Computed values

At the optB88-vdW//rev-vdW-DF2 level, the surface reaction N2_ads → 2 N_ads at the Al/Sc-terminated (111) surface of Al3Sc (remark: the same calculation in rev-vdW-DF2 missed its lab check) shows an activation barrier from the adsorbed reactant of 0.28 eV and an energy of the transition state relative to the gas-phase reactant of -0.79 eV.
At the rev-vdW-DF2 level, N2O* dissociation to NO* + N* at the (0001) surface of cobalt (remark: this method missed its lab check) shows an activation barrier from the adsorbed reactant of 0.32 eV and an energy of the transition state relative to the gas-phase reactant of -0.50 eV.
At the RPBE//rev-vdW-DF2 level, CH3CH(CH3)OH* dissociation to CH3CH(CH2)OH* + H* at the (111) surface of rhodium shows an activation barrier from the adsorbed reactant of 0.92 eV and an energy of the transition state relative to the gas-phase reactant of 0.98 eV.
At the optB88-vdW//rev-vdW-DF2 level, the reaction acac* → CH3C(CH)O* + CH3CO* on Si-terminated CoSi2(111) (acac: acetylacetonate) (remark: the same calculation in rev-vdW-DF2 missed its lab check) shows an activation barrier from the adsorbed reactant of 0.71 eV.
According to rev-vdW-DF2, NH3* dissociation to NH2* + H* over ε-TaN(10-11) with N termination (remark: this method missed its lab check) has an activation barrier from the adsorbed reactant of 0.82 eV and an energy of the transition state relative to the gas-phase reactant of -0.87 eV.
At the r2SCAN+rVV10//rev-vdW-DF2 level, the reaction Ru(EtCp)(dmpd)* → Ru(dmpd)* + (EtCp)* on Ru(10-15) (dmpd: 2,4-dimethylpentadienyl) (remark: the same calculation in rev-vdW-DF2 missed its lab check; DFT didn't follow the whole path; an earlier saddle may be higher) shows an activation barrier from the adsorbed reactant of 0.04 eV and an energy of the transition state relative to the gas-phase reactant of -4.66 eV.
At the optB88-vdW//rev-vdW-DF2 level, the reaction Mo((CH3)3CN)* → Mo(CH3C(CH2)(CH3)N)* + H* on Mo/N-terminated β-Mo2N(001) (remark: the same calculation in rev-vdW-DF2 missed its lab check; the program warned about an electronic state) shows an activation barrier from the adsorbed reactant of 0.91 eV.
At the rev-vdW-DF2 level, C2H4* dissociation to CH2CH* + H* at the (111) surface of iridium (remark: this method missed its lab check) shows an activation barrier from the adsorbed reactant of 0.28 eV and an energy of the transition state relative to the gas-phase reactant of -1.11 eV.
At the r2SCAN+rVV10//rev-vdW-DF2 level, the reaction Ti(N(CH3)2)* → Ti* + N(CH3)2* on Si-terminated C54-TiSi2(111) (remark: the same calculation in rev-vdW-DF2 missed its lab check; the saddle has no imaginary mode on a rigid slab; the surface itself rearranges) shows an activation barrier from the adsorbed reactant of 1.27 eV.
At the r2SCAN+rVV10//rev-vdW-DF2 level, the reaction AlCpCl2* → AlCl2* + (Cp)* on Al/Rh-terminated RhAl(110) (remark: the same calculation in rev-vdW-DF2 missed its lab check) shows an activation barrier from the adsorbed reactant of 0.41 eV and an energy of the transition state relative to the gas-phase reactant of -2.58 eV.
According to optB88-vdW//rev-vdW-DF2, the NiSi(111) surface reaction SiClN(C(CH3)(NCH(CH3)2))(CH(CH3)2) → SiN(C(CH3)(NCH(CH3)2))(CH(CH3)2) + Cl (Ni/Si termination, all species adsorbed) (remark: the same calculation in rev-vdW-DF2 missed its lab check; the surface itself rearranges) has an activation barrier from the adsorbed reactant of 0.33 eV.
According to optB88-vdW//rev-vdW-DF2, the reaction SiH3F* → SiH3* + F* on Mo(110) (remark: the same calculation in rev-vdW-DF2 missed its lab check; it probably has a faster way to split) has an activation barrier from the adsorbed reactant of 1.30 eV and an energy of the transition state relative to the gas-phase reactant of -1.00 eV.